Crystal	Functional	Energy of formation [eV/atom]
cation-ordered rocksalt trilithium niobate	r²SCAN	-2.6